Compound & Symmetry & System & Functional & Remark & Stretching force constant between H and Ga (the nearest Ga among the neighbors of H and of its starting site) [eV/Å²] & Stretching force constant between H and Ga (the 2nd nearest Ga among the neighbors of H and of its starting site) [eV/Å²] & Stretching force constant between H and Ga (the 3rd to 4th nearest Ga among the neighbors of H and of its starting site) [eV/Å²] & Stretching force constant between H and As (the 2 nearest As among the neighbors of H and of its starting site) [eV/Å²] \\
\hline
zinc-blende GaAs & F-43m & H on As's site, charge -2, H relaxed off the site, like an interstitial beside a vacancy & HSE & from a small supercell, whose images affect the defect strongly; rough, as an atom is too loosely held to be harmonic & 8.4 & 0.5 & 0.2 & 0.8 \\